{"formula": "Ru(hfac)2(CO)2 adsorbed on Ru(0001) precovered with 3.8 NH per nm²", "case": "1.59 nm² cell, hfac: hexafluoroacetylacetonate", "xc": "rev-vdW-DF2", "sum of net atomic Bader charges over the adsorbate [e]": -1.90, "work function shift upon adsorption [eV]": 0.63, "highest unscaled harmonic adsorbate frequency ω_max [cm^-1]": 3162}
{"formula": "HCO(ads) on I-precovered Mo(110) with an I areal density of 5.3 × 10^14 cm⁻²", "case": "in-plane cell area 1.12 nm²", "xc": "rev-vdW-DF2", "sum of net atomic Bader charges over the adsorbate [e]": -1.17, "work function shift upon adsorption [eV]": -0.02, "highest unscaled harmonic adsorbate frequency ω_max [cm^-1]": 2963}
{"formula": "SiH3SiHSiH3 on silicon-terminated tetragonal WSi2(112) with a pre-existing N(CH3)2 coverage of 4.0 per nm²", "case": "in-plane cell area 1.24 nm²", "xc": "rev-vdW-DF2", "sum of net atomic Bader charges over the adsorbate [e]": -0.10, "work function shift upon adsorption [eV]": 0.37, "highest unscaled harmonic adsorbate frequency ω_max [cm^-1]": 2158}